formula, system, functional, remark, intrinsic E_c from the steepest slope of the path (forward) [MV/cm], "ideal coercive field from the steepest point of the switching energy profile, backward [MV/cm]"
polar orthorhombic (Pca21) ZrO2, "(101) film at -3% biaxial strain, uniform polarization reversal with oxygen crossing the cation planes, through Pbcm", r²SCAN, the same calculation in r2SCAN+rVV10 missed its lab check; real films switch at far lower fields, 11.8, 11.8
"Hf0.5Zr0.5O2:(Al,Ta) in the polar Pca2₁ phase, on 6.25% and 6.25% of cation sites respectively", "(001) film at 0% biaxial strain, one quasi-random Hf14Zr14Al2Ta2O64 cell, uniform polarization reversal with oxygen crossing the cation planes, through Pbcm", r²SCAN+rVV10, this method missed its lab check; real films switch at far lower fields, 15.4, 16.4
"wurtzite AlN alloyed with Li and Hf at 2.08% and 4.17% of the cation sites, respectively", "stress-free, one quasi-random Al45Hf2LiN48 cell, uniform polarization reversal through the layered hexagonal structure", GGA-PBEsol, the same calculation in r2SCAN+rVV10 missed its lab check; real films switch at far lower fields, 21.7, 21.6
wurtzite Al0.67Sc0.33N alloyed with Zn at 2.08% of the metal sites and O at 2.08% of the non-metal sites, "stress-free, one quasi-random Al31Sc16ZnN47O cell, uniform polarization reversal through the layered hexagonal structure", GGA-PBEsol, the same calculation in r2SCAN+rVV10 missed its lab check; real films switch at far lower fields, 8.2, 8.0
polar orthorhombic (Pca21) HfO2 with Y on 12.5% of the cation sites and compensating vacancies on 3.12% of the O sites, "(001) film at 0% biaxial strain, one quasi-random Hf28Y4O62 cell, uniform polarization reversal with oxygen crossing the cation planes, through Pbcm", LDA, the same calculation in r2SCAN+rVV10 missed its lab check; real films switch at far lower fields, 22.5, 29.9
"wurtzite AlN alloyed with Mg and Zr at 8.33% and 8.33% of the cation sites, respectively", "(0001) film at +1% biaxial strain, one quasi-random Al40Mg4Zr4N48 cell, uniform polarization reversal through the layered hexagonal structure", GGA-PBEsol, the same calculation in r2SCAN+rVV10 missed its lab check; real films switch at far lower fields, 22.1, 21.8
"vacancy-compensated La-doped Pca2₁ HfO2, La on 6.25% of cation sites and vacancies on 1.56% of O sites", "(111) film at -1% biaxial strain, one quasi-random Hf30La2O63 cell, uniform polarization reversal with oxygen crossing the cation planes, through Pbcm", LDA, the same calculation in r2SCAN+rVV10 missed its lab check; real films switch at far lower fields, 18.1, 17.5
"vacancy-compensated Ba-doped Pca2₁ Hf0.5Zr0.5O2, Ba on 3.12% of cation sites and vacancies on 1.56% of O sites", "(111) film at 0% biaxial strain, one quasi-random Zr16Hf15BaO63 cell, uniform polarization reversal through the tetragonal structure", r²SCAN+rVV10, this method missed its lab check; real films switch at far lower fields, 12.3, 5.5
"wurtzite AlN with Mg on 12.5% of the cation sites and Zr on 12.5% of the cation sites, with the dopants filling whole columns along c", "stress-free, Al36Mg6Zr6N48 cell, uniform polarization reversal through the layered hexagonal structure", r²SCAN, the same calculation in r2SCAN+rVV10 missed its lab check; real films switch at far lower fields, 22.9, 22.3
"HfO2:(Y,W) in the polar Pca2₁ phase, on 12.5% and 6.25% of cation sites respectively", "stress-free, one quasi-random Hf26Y4W2O64 cell, uniform polarization reversal through the tetragonal structure", r²SCAN+rVV10, this method missed its lab check; probably an upper bound; real films switch at far lower fields, 14.2, 10.9
"wurtzite AlN alloyed with Li and Ta at 12.5% and 12.5% of the cation sites, respectively", "stress-free, one quasi-random Al36Li6Ta6N48 cell, uniform polarization reversal through the layered hexagonal structure", r²SCAN, the same calculation in r2SCAN+rVV10 missed its lab check; real films switch at far lower fields, 10.1, 22.4
"wurtzite GaN alloyed with Ca and Hf at 8.33% and 8.33% of the cation sites, respectively", "(0001) film at 0% biaxial strain, one quasi-random Ga40Ca4Hf4N48 cell, uniform polarization reversal through the layered hexagonal structure", LDA, the same calculation in r2SCAN+rVV10 missed its lab check; real films switch at far lower fields, 35.1, 34.0
tin-doped wurtzite Zn0.67Mg0.33O (4.17% of the cation sites) with 4.17% compensating cation vacancies, "stress-free, one quasi-random Zn28Mg16Sn2O48 cell, uniform polarization reversal through the layered hexagonal structure", r²SCAN+rVV10, this method missed its lab check; real films switch at far lower fields, 4.1, 5.6
polar Pca2₁ phase of Hf0.5Zr0.5O2 doped with N on 3.12% of anion sites and compensated by vacancies on 1.56% of O sites, "(111) film at 0% biaxial strain, one quasi-random Hf16Zr16O61N2 cell, uniform polarization reversal with oxygen crossing the cation planes, through Pbcm", LDA, the same calculation in r2SCAN+rVV10 missed its lab check; real films switch at far lower fields, 20.1, 19.7
wurtzite ZnO doped with 25% Ca on the cation sites, "(0001) film at -3% biaxial strain, one quasi-random Zn36Ca12O48 cell, uniform polarization reversal through the layered hexagonal structure", GGA-PBEsol, the same calculation in r2SCAN+rVV10 missed its lab check; real films switch at far lower fields, 31.7, 34.3
polar orthorhombic (Pca21) Hf0.5Zr0.5O2 with Sr on 3.12% of the cation sites and compensating vacancies on 1.56% of the O sites, "(111) film at 0% biaxial strain, one quasi-random Zr16Hf15SrO63 cell, uniform polarization reversal through the tetragonal structure", GGA-PBEsol, the same calculation in r2SCAN+rVV10 missed its lab check; real films switch at far lower fields, 10.5, 8.5
"ZrO2:(La,Mo) in the polar Pca2₁ phase, on 12.5% and 6.25% of cation sites respectively", "stress-free, one quasi-random Zr26La4Mo2O64 cell, uniform polarization reversal through the tetragonal structure", r²SCAN, the same calculation in r2SCAN+rVV10 missed its lab check; probably an upper bound; the tetragonal structure is distorted; real films switch at far lower fields, 4.2, 14.5
polar orthorhombic (Pca21) Hf0.5Zr0.5O2 with Mg on 6.25% of the cation sites and W on 6.25% of the cation sites, "stress-free, one quasi-random Hf14Zr14Mg2W2O64 cell, uniform polarization reversal with oxygen crossing the cation planes, through Pbcm", GGA-PBEsol, the same calculation in r2SCAN+rVV10 missed its lab check; real films switch at far lower fields, 16.5, 15.6
"Hf0.5Zr0.5O2:(Ge,Ce) in the polar Pca2₁ phase, on 6.25% and 6.25% of cation sites respectively", "stress-free, one quasi-random Hf14Zr14Ge2Ce2O64 cell, uniform polarization reversal with oxygen crossing the cation planes, through Pbcm", r²SCAN+rVV10, this method missed its lab check; real films switch at far lower fields, 18.0, 17.0
wurtzite GaN with Ca on 16.7% of the cation sites and Hf on 16.7% of the cation sites, "(0001) film at +2% biaxial strain, one quasi-random Ga32Ca8Hf8N48 cell, uniform polarization reversal through the layered hexagonal structure", LDA, the same calculation in r2SCAN+rVV10 missed its lab check; real films switch at far lower fields, 20.6, 20.8
polar orthorhombic (Pca21) Hf0.5Zr0.5O2 with Eu on 6.25% of the cation sites and compensating vacancies on 1.56% of the O sites, "stress-free, one quasi-random Hf15Zr15Eu2O63 cell, uniform polarization reversal with oxygen crossing the cation planes, through Pbcm", LDA, the same calculation in r2SCAN+rVV10 missed its lab check; real films switch at far lower fields, 17.6, 16.6
"vacancy-compensated Sc-doped Pca2₁ HfO2, Sc on 6.25% of cation sites and vacancies on 1.56% of O sites", "(111) film at 0% biaxial strain, one quasi-random Hf30Sc2O63 cell, uniform polarization reversal with oxygen crossing the cation planes, through Pbcm", r²SCAN, the same calculation in r2SCAN+rVV10 missed its lab check; real films switch at far lower fields, 19.2, 19.0
wurtzite GaN doped with 16.7% In on the cation sites, "(0001) film at 0% biaxial strain, one quasi-random Ga40In8N48 cell, uniform polarization reversal through the layered hexagonal structure", r²SCAN, the same calculation in r2SCAN+rVV10 missed its lab check; real films switch at far lower fields, 43.4, 43.4
wurtzite GaN with Mg on 8.33% of the cation sites and Ti on 8.33% of the cation sites, "(0001) film at 0% biaxial strain, one quasi-random Ga40Mg4Ti4N48 cell, uniform polarization reversal through the layered hexagonal structure", r²SCAN, the same calculation in r2SCAN+rVV10 missed its lab check; real films switch at far lower fields, 36.3, 34.6